According to B2GP-PLYP-D3(BJ)//ωB97X-D3(BJ), gaseous InMe(OMe)2 (name: dimethoxo(methyl)indium) (remark: not checked against measurements) has a vertical ionization energy of 9.36 eV, an adiabatic ionization energy of 8.54 eV, an adiabatic electron affinity of 0.91 eV and an anion vertical detachment energy of 1.83 eV. According to r2SCAN-D4//ωB97X-D3(BJ), gaseous Rh(MeCp)(cod) (name: (1,5-cyclooctadiene)(methylcyclopentadienyl)rhodium) (remark: not checked against measurements) has a vertical ionization energy of 6.77 eV and an adiabatic ionization energy of 6.38 eV. According to B2GP-PLYP-D3(BJ)//ωB97X-D3(BJ), gaseous CoBr3 (name: cobalt tribromide) (remark: not checked against measurements) has a vertical ionization energy of 10.04 eV, an adiabatic ionization energy (the cation is rearranged) of 9.81 eV and an adiabatic electron affinity of 4.43 eV. At the ωB97M-V//ωB97X-D3(BJ) level, gaseous ZrCl(NMe2)2 (name: chlorobis(dimethylamido)zirconium) (remark: not checked against measurements) shows a vertical ionization energy of 6.02 eV, an adiabatic ionization energy of 5.94 eV, a vertical electron affinity of 0.26 eV, an adiabatic electron affinity of 0.40 eV and an anion vertical detachment energy of 0.47 eV. According to B2GP-PLYP-D3(BJ)//ωB97X-D3(BJ), gaseous HfMe(NMe2) (name: (dimethylamido)(methyl)hafnium) (remark: not checked against measurements; the spin-orbit correction may lower a closed shell slightly too much) has a vertical ionization energy of 6.25 eV and an adiabatic ionization energy of 6.05 eV. At the PBE0-D3(BJ)//ωB97X-D3(BJ) level, gaseous SbCl (name: antimony monochloride) (remark: not checked against measurements) shows a vertical ionization energy of 8.48 eV, an adiabatic ionization energy of 8.42 eV, a vertical electron affinity of 1.37 eV, an adiabatic electron affinity of 1.49 eV and an anion vertical detachment energy of 1.57 eV. According to CCSD(T)//ωB97X-D3(BJ), gaseous TeH(OSiMe3) (name: hydrido(trimethylsiloxo)tellurium) (remark: not checked against measurements) has a vertical ionization energy of 8.36 eV, an adiabatic ionization energy of 8.03 eV, an adiabatic electron affinity of 1.04 eV and an anion vertical detachment energy of 2.25 eV. At the r2SCAN-D4//ωB97X-D3(BJ) level, gaseous SiEt2 (name: diethylsilicon) (remark: not checked against measurements) shows a vertical ionization energy of 7.73 eV, an adiabatic ionization energy of 7.22 eV, a vertical electron affinity of 0.64 eV and an anion vertical detachment energy of 0.83 eV. At the r2SCAN-D4//ωB97X-D3(BJ) level, gaseous BeO (name: beryllium monoxide) (remark: not checked against measurements) shows a vertical ionization energy of 9.97 eV, an adiabatic ionization energy of 9.74 eV, a vertical electron affinity of 2.25 eV, an adiabatic electron affinity of 2.31 eV and an anion vertical detachment energy of 2.32 eV. According to r2SCAN-D4//ωB97X-D3(BJ), gaseous Mg(SiH3)Cl (name: chloro(silyl)magnesium) (remark: not checked against measurements) has a vertical ionization energy of 9.44 eV, an adiabatic ionization energy of 8.78 eV, a vertical electron affinity of 0.20 eV, an adiabatic electron affinity of 0.97 eV and an anion vertical detachment energy of 1.57 eV. According to ωB97M-V//ωB97X-D3(BJ), gaseous [ZnBr2]2 (name: zinc dibromide dimer) has a vertical ionization energy of 10.39 eV. According to ωB97M-V//ωB97X-D3(BJ), gaseous GeMe(CF3) (name: methyl(trifluoromethyl)germanium) (remark: not checked against measurements) has a vertical ionization energy of 9.37 eV, an adiabatic ionization energy of 8.87 eV, a vertical electron affinity of 1.19 eV, an adiabatic electron affinity of 1.35 eV and an anion vertical detachment energy of 1.43 eV.